Calculations on KRbH2I4 (I422) with DFT (LDA) yield an incompressibility of 15 GPa.

With DFT-r2SCAN, we obtain for HfTi3N4 (Pmmm) an incompressibility of 283 GPa.

Calculations on La2InS4Cl (C2/m) with DFT-PBEsol yield an incompressibility of 70 GPa.

With PET-OMat-S (machine-learned potential), we obtain for Hf3Al4B2 (R32) an incompressibility of 132 GPa.

With optB88-vdW, we obtain for AlBiS2 (C2/c) an incompressibility of 69 GPa.

Calculations on RuCo2Ga (Fm-3m) with DFT-HSE06 yield an incompressibility of 153 GPa.

Calculations on Sc2GeSe4 (C2/m) with PET-MAD-S 1.6 (machine-learned potential) yield an incompressibility of 51 GPa.

Calculations on RhTeS2 (C2/m) with PET-OMat-S (machine-learned potential) yield an incompressibility of 85 GPa.

Calculations on Zr3RhGa5 (P-62m) with PET-OMat-S (machine-learned potential) yield an incompressibility of 118 GPa.

With DFT-PBEsol, we obtain for SrZnC2N4 (Cmcm) an incompressibility of 72 GPa.

With DFT-PBEsol, we obtain for BaSrPdSi (R3m) an incompressibility of 20 GPa.

Calculations on Ca2ZnO3 (P-3m1) with DFT (LDA) yield an incompressibility of 150 GPa.

Calculations on Ba2Sb (Fm-3m) with rev-vdW-DF2 yield an incompressibility of 26 GPa.

With DFT-PBEsol, we obtain for Mg4ZnCdSe6 (C2/m) an incompressibility of 68 GPa.

Calculations on CdPb2SnTe4 (P2/m) with PET-MAD-S 1.6 (machine-learned potential) yield an incompressibility of 41 GPa.

Calculations on Ag2Au2TeSe (Cmm2) with rVV10 yield an incompressibility of 28 GPa.